DFT results

compound; symmetry; case; method; remark; result
bare Ru(0001); -; band of the antisymmetric deformation of CH3 bonded to C (4 modes per cell) at the reacting site after the step ZnEt* → Zn* + Et* (earlier: ZnEt2 dissociates at its bond to Et), 1.0 nm² cell; r2SCAN+rVV10; "not checked against measurements; the product may have lower forms"; infrared intensity (per cell, field normal to the surface) 3.8 km/mol
gas-phase ligand exchange Cu(P(CH3)3)(acac) + Al(CH3)3 → Cu(P(CH3)3)(CH3) + Al(acac)(CH3)2; -; acac: acetylacetonate; transition-state theory with Eckart tunneling on PBE0-D3(BJ)//ωB97X-D3(BJ); "not checked against measurements; a far lower saddle may exist; overstated, as the saddle lies below the reactants"; "log10 of the rate constant in cm³ molecule⁻¹ s⁻¹ (100 °C, high-pressure limit) -12.5; log10 of the rate constant in cm³ molecule⁻¹ s⁻¹ (200 °C, high-pressure limit) -13.3; log10 of the rate constant in cm³ molecule⁻¹ s⁻¹ (300 °C, high-pressure limit) -13.8; log10 of the rate constant in cm³ molecule⁻¹ s⁻¹ (400 °C, high-pressure limit) -14.2"
Fe impurity at the Σ5 (210)[001] symmetric tilt grain boundary in face-centered cubic Cu; -; ground-state solute position, one solute per 0.86 nm² of boundary; r2SCAN meta-GGA; -; "shortest Fe-Cu distance from the solute 2.60 Å; Bader charge of the Fe solute 0.48 e; Hirshfeld magnetic moment of the Fe solute 3.10 μB; Voronoi volume of the Fe solute 13.5 Å³"
F-43m AlSb host with silicon incorporated at 3.12% of the antimony lattice positions (5.4×10²⁰ cm⁻³); -; neutral dopants in a periodic supercell, lattice constants fixed at the undoped r2SCAN+rVV10 values, without SOC; TASK on r2SCAN geometries; not checked against measurements; "Fermi level below the valence band edge (undoped host with as many holes in rigid bands) 0.181 eV; density of states at the Fermi level (undoped host with as many holes in rigid bands) 4.5e+21 per eV per cm³"
(101) surface of α-cristobalite SiO₂ with 4.9 Q³ silanols per nm²; -; "reaction Ga-O-H* + InMe3 → Ga-O-InMe2* + CH4 (next cycle's ligand exchange; following O-H* + GaMe3 → O-GaMe2* + CH4 and then O-GaMe2* + H2O → O-GaMe(OH)* + CH4 and then O-GaMe(OH)* + H2O → O-Ga(OH)2* + CH4; the grafted Ga is bonded to one O and one OH of the surface), 1.63 nm² surface cell"; HSE06-D3(BJ)//r2SCAN+rVV10; "not checked against measurements; the reference surface relaxed to a lower form; the starting fragment isn't quite the equation's"; "adsorption energy before reaction (negative if bound) -1.05 eV; reaction energy (from the separated reactants to the separated products) -1.81 eV; reaction energy (from the separated reactants to the adsorbed products, before desorption) -1.79 eV; desorption energy of the gaseous product -0.02 eV"
gallium arsenide; -; Ga-site P (P(Ga)); DD-RSH-CAM; unreliable, as a larger cell changes the relaxation energy greatly; relaxation energy (electron capture at charge +2) 0.22 eV
zinc-blende ZnSe; F-43m; N on Se's site next to a vacancy of Se, charge -1; r2SCAN meta-GGA; such values missed their lab check, which had only other elements; "initial-state Zn 2p binding-energy shift from the perfect crystal (one atom 4.2 Å from the defect's centre) -0.37 eV; initial-state Se 3d binding-energy shift from the perfect crystal (mean over 2 atoms 4.3 Å from the defect's centre) -0.33 eV; initial-state Se 3d binding-energy shift from the perfect crystal (mean over 2 atoms 4.4 Å from the defect's centre) -0.39 eV; initial-state Se 3d binding-energy shift from the perfect crystal (mean over 2 atoms 5.1 Å from the defect's centre, the lower in value of 2 sorts there) -0.37 eV; initial-state Se 3d binding-energy shift from the perfect crystal (mean over 2 atoms 5.1 Å from the defect's centre, the higher in value of 2 sorts there) -0.29 eV"
a free-standing (111) film of 6 cation layers cut from polar orthorhombic (Pca21) ZrO2; -; polar axis c, with 1 × (OH⁻ added on the positive face and H⁺ added on the negative face), doped with 2 Gd for Zr and 1 O vacancy per 46 Å² cell, dopants in the outermost cation layer at the polarization's negative face; PBEsol on r2SCAN+rVV10 geometries; "not checked against measurements; includes a lasting rearrangement of the host; sensitive to the arrangement of H"; change on doping in the vacuum-level step (polarization's positive face minus polarization's negative face) 0.68 eV